Computed values

| Formula | Case | Theory | Remark | Quadrupole coupling C_Q of ⁷¹Ga [MHz] |
|---|---|---|---|---|
| amorphous InGaZnO4 of low density (4.75 g/cm³) | Ga atom (bonded to 4 O; 3.85 Å from the defect) at an O vacancy (charge +2; the missing O was bonded to 2 In and 1 Ga; nearest metals In at 2.1 Å, In at 2.3 Å, Ga at 2.7 Å, Ga at 3.3 Å and Ga at 3.9 Å) | HSE06 on r2SCAN geometries | such values missed their lab check; a learned potential made the glass | -28.4 |